First-principles data

lone Ir adatom on Mo(110) with 0.5 ML of O preadsorbed at threefold hollows in a (2×1) pattern, including any reaction with the surface | r2SCAN+rVV10 (remark: this method missed its lab check; it reacts with the surface, and a lower structure may well be missing) | binding energy against the free atom (positive if bound) 5.81 eV
one W adatom on Si(110):H (one H on each surface Si), including any reaction with the surface | GGA-PBEsol (remark: the same calculation in r2SCAN+rVV10 missed its lab check; it reacts with the surface, and a lower structure may well be missing) | binding energy against the free atom (positive if bound) 6.28 eV
one adsorbed Ta atom on the bare (100) surface of TiN, unreacted with the surface | RPBE (remark: the same calculation in r2SCAN+rVV10 missed its lab check) | binding energy against the free atom (positive if bound) 3.42 eV
adsorbed W monomer on Ge(100)-(2×1) with one H at each end of every surface dimer, including any reaction with the surface | GGA-PBEsol (remark: the same calculation in r2SCAN+rVV10 missed its lab check; it reacts with the surface, and a lower structure may well be missing) | binding energy against the free atom (positive if bound) 5.63 eV
one adsorbed Au atom on the bare (10-10) surface of AlN, unreacted with the surface | rev-vdW-DF2 (remark: the same calculation in r2SCAN+rVV10 missed its lab check) | binding energy against the free atom (positive if bound) 2.14 eV
single Co adatom on α-cristobalite SiO2(101) with 4.9 Si-CH3 per nm², unreacted with the surface | GGA-PBEsol (remark: the same calculation in r2SCAN+rVV10 missed its lab check; rests on an intact structure that is metastable against reacting with the surface) | binding energy against the free atom (positive if bound) 0.46 eV
single W adatom on bare WC(0001), ending in W, unreacted with the surface | GGA-PBEsol (remark: the same calculation in r2SCAN+rVV10 missed its lab check) | binding energy against the free atom (positive if bound) 6.94 eV
Ir_1 on monolayer MoTe2, unreacted with the surface | r2SCAN+rVV10 (remark: this method missed its lab check) | binding energy against the free atom (positive if bound) 3.44 eV